DFT results

spinel Y2MgS4 (space group Fd-3m), holes; r²SCAN+SOC; highest power factor over relaxation time (300 K): 13 ×10¹⁰ W/(m K² s); highest power factor over relaxation time (600 K): 34 ×10¹⁰ W/(m K² s); highest power factor over relaxation time (900 K): 48 ×10¹⁰ W/(m K² s)
Ti2TeS6 (space group C2/m); r²SCAN and r²SCAN+rVV10; highest polar longitudinal frequency: 377 cm-1
ZnMnCr4S8 (space group F-43m); DFT-r2SCAN; formation energy: -1.09 eV/atom
CuSbS3 (space group R-3); HSE06+SOC; undoped conductivity over relaxation time (a, 600 K): 0.0023 ×10¹⁸ per Ω m s; undoped conductivity over relaxation time (a, 900 K): 0.071 ×10¹⁸ per Ω m s; undoped conductivity over relaxation time (c, 600 K): 0.00059 ×10¹⁸ per Ω m s; undoped conductivity over relaxation time (c, 900 K): 0.013 ×10¹⁸ per Ω m s
Nd4O4Se3 (space group Amm2); DFT-r2SCAN; electron Frohlich coupling: 1.40; electron polaron binding: 51 meV; electron polaron mass: 0.37 m_e; hole Frohlich coupling: 1.97; hole polaron binding: 67 meV; hole polaron mass: 1.3 m_e
AlCrO3 (space group R-3); r²SCAN+U; mean phonon frequency (Al): 421 cm-1; mean phonon frequency (Cr): 329 cm-1; mean phonon frequency (O): 521 cm-1
Ba2InAlSe5 (space group Cmc21), 300 K; r²SCAN+rVV10; cubic forces at classical thermal displacements percent of harmonic: 20; four phonon percent of heat carrying phonons scattering: 13; tunnelling percent of conductivity: 19
BiGeF5 (space group P1); DFT-r2SCAN (remark: signs depend on the cell's orientation); electrons' part of the Pockels coefficient (r62): -0.21 pm/V; electrons' part of the Pockels coefficient (r33): 0.98 pm/V; electrons' part of the Pockels coefficient (r21): -0.20 pm/V; electrons' part of the Pockels coefficient (r53): -0.77 pm/V; electrons' part of the Pockels coefficient (r11): 0.20 pm/V; electrons' part of the Pockels coefficient (r31): -0.76 pm/V